Calculated properties

compound; space group; system; theory; remark; CBM depth below vacuum [eV]
ordered In0.5Ga0.5N; -; slab cut parallel to the (11-20) plane, thickness ≈ 8 Å, indices referred to the ordered cell, Al substituted for the outermost In; DFT (PBEsol); -; 4.5
In5GaSe4S2; Cm; sheet, 2 layers; PBEsol+D3(BJ); doubtful; 4.7